First-principles data

Q: What does LAK on r2SCAN geometries give for an O atom (bonded to 2 In and 1 Ga; 3.05 Å from the defect) at interstitial H (charge +1; as a hydroxyl; nearest metals In at 2.6 Å, In at 2.7 Å, In at 2.8 Å, Ga at 2.8 Å and Zn at 2.9 Å) in a-InGaZnO₄ (cooling rate 270 K/ps) (remark: such values missed their lab check; a learned potential made the glass; includes a lasting rearrangement of the glass)?
A: The oxygen-17 quadrupolar coupling C_Q is 5.02 MHz.